Q: What does r2SCAN give for CrCaF4 in No. 140?
A: The density is 3.59 g/cm³, the energy above competing phases is 3 meV/atom and the cohesive energy is 5.01 eV/atom.

Q: What does r²SCAN+U give for TcURb2O6 in No. 225?
A: The density is 7.08 g/cm³.

Task: estimate the PBE result for KCuMnS2 in Cmmm.
Answer: density 3.63 g/cm³, energy above competing phases 27 meV/atom and cohesive energy 3.64 eV/atom

Q: What does r²SCAN+rVV10 give for CuBeS2 in P-4m2?
A: The density is 3.63 g/cm³, the cohesive energy is 4.27 eV/atom and the states at Fermi level is 0.394 per eV per atom.

Q: What does PBE give for VCrFeO7 in No. 6?
A: The density is 1.53 g/cm³, the energy above competing phases is 28 meV/atom and the cohesive energy is 5.42 eV/atom.

Task: estimate the PBE result for V2B2As in No. 166.
Answer: density 6.15 g/cm³, energy above competing phases 136 meV/atom, cohesive energy 5.81 eV/atom and states at Fermi level 0.67 per eV per atom

Q: What does PBE give for Cs2NaGaBi2 in Ibam?
A: The density is 5.20 g/cm³, the energy above competing phases is -39 meV/atom and the cohesive energy is 2.09 eV/atom.

Q: What does r2SCAN give for TiThO4 in No. 13?
A: The density is 7.49 g/cm³, the energy above competing phases is 24 meV/atom and the cohesive energy is 7.38 eV/atom.

Q: What does r2SCAN give for Ir5FeHf2B2 in No. 127?
A: The density is 17.13 g/cm³, the energy above competing phases is 70 meV/atom, the cohesive energy is 7.30 eV/atom and the states at Fermi level is 0.30 per eV per atom.

Q: What does r²SCAN+U give for CrSrCl4 in No. 140?
A: The density is 3.01 g/cm³ and the energy above competing phases is 20 meV/atom.

Task: estimate the r2SCAN result for CrCo4Ga2Si in P4/mmm.
Answer: density 8.40 g/cm³, cohesive energy 4.31 eV/atom and states at Fermi level 0.397 per eV per atom

Q: What does r2SCAN give for MgCa2Li4Si2N6 in No. 12?
A: The density is 2.83 g/cm³, the energy above competing phases is -12 meV/atom and the cohesive energy is 4.49 eV/atom.

Q: What does r2SCAN give for LiSiBO4 in No. 82?
A: The density is 2.77 g/cm³ and the cohesive energy is 6.17 eV/atom.

Task: estimate the PBE result for CrSrO4 in No. 141.
Answer: density 3.53 g/cm³, energy above competing phases -182 meV/atom and cohesive energy 5.47 eV/atom
Measurements on CrSrO4 (monoclinic, P21/c) find a density of 3.895 g/cm³ (288 K).

Task: estimate the PBE result for Ga3Ni2Li3 in No. 122.
Answer: density 5.58 g/cm³, cohesive energy 3.14 eV/atom and states at Fermi level 0.36 per eV per atom

Q: What does HSE06 give for ZnCuKF6 in No. 216?
A: The density is 3.87 g/cm³.

Task: estimate the r²SCAN+rVV10 result for antifluorite Rb2O in Fm-3m.
Answer: density 4.14 g/cm³, energy above competing phases -153 meV/atom and cohesive energy 2.63 eV/atom
When Rb2O (Fm-3m) is measured, the density is 4 g/cm³ (cubic, 298 K) and the cohesive energy is 177.8 kcal/mol (atomization energy per formula unit).

Q: What does r2SCAN give for ScPdSn in P-62m?
A: The density is 7.70 g/cm³, the energy above competing phases is -47 meV/atom, the cohesive energy is 4.67 eV/atom and the states at Fermi level is 0.28 per eV per atom.

Task: estimate the r2SCAN result for Nb4Ba3O12 in No. 229.
Answer: density 6.09 g/cm³, energy above competing phases 11 meV/atom, cohesive energy 6.58 eV/atom and states at Fermi level 0.19 per eV per atom

Task: estimate the PBE result for UTeSe in No. 129.
Answer: density 9.38 g/cm³, energy above competing phases 133 meV/atom, cohesive energy 4.56 eV/atom and states at Fermi level 1.59 per eV per atom

Task: estimate the r2SCAN result for FeRuAl2 in I4/mmm.
Answer: density 6.70 g/cm³, energy above competing phases 109 meV/atom, cohesive energy 5.01 eV/atom and states at Fermi level 0.65 per eV per atom

Q: What does r2SCAN give for Mg2Ru5Sn3 in P4/mmm?
A: The density is 9.53 g/cm³, the cohesive energy is 4.52 eV/atom and the states at Fermi level is 0.666 per eV per atom.

Task: estimate the PBE result for NpKTe2 in No. 166.
Answer: density 5.88 g/cm³, energy above competing phases -68 meV/atom, cohesive energy 3.65 eV/atom and states at Fermi level 1.46 per eV per atom

Q: What does r2SCAN give for FeBi4S7 in No. 12?
A: The density is 6.31 g/cm³ and the energy above competing phases is 31 meV/atom.

Task: estimate the r2SCAN result for Be4Cl3F5 in No. 1.
Answer: density 2.07 g/cm³, energy above competing phases 18 meV/atom and cohesive energy 4.72 eV/atom

Task: estimate the r2SCAN result for ZnB2S4 in No. 82.
Answer: density 3.25 g/cm³, energy above competing phases 34 meV/atom and cohesive energy 4.27 eV/atom

Q: What does r2SCAN give for Na2SiAs2 in No. 72?
A: The density is 3.11 g/cm³ and the cohesive energy is 2.99 eV/atom.

Task: estimate the r2SCAN result for MgBaNH in No. 166.
Answer: density 4.33 g/cm³ and cohesive energy 3.32 eV/atom

Q: What does r2SCAN give for Ca2Co3Ge4Si in Ibam?
A: The density is 5.98 g/cm³, the energy above competing phases is 79 meV/atom, the cohesive energy is 4.24 eV/atom and the states at Fermi level is 0.32 per eV per atom.

Q: What does PBE give for TaCa3NaN4 in No. 2?
A: The density is 4.31 g/cm³ and the cohesive energy is 5.02 eV/atom.

Task: estimate the r2SCAN result for Ti3AlH in Pm-3m.
Answer: density 4.24 g/cm³, energy above competing phases -20 meV/atom, cohesive energy 4.40 eV/atom and states at Fermi level 0.80 per eV per atom

Task: estimate the PBE result for CuBrCl8 in No. 2.
Answer: density 1.87 g/cm³, energy above competing phases 36 meV/atom and cohesive energy 1.78 eV/atom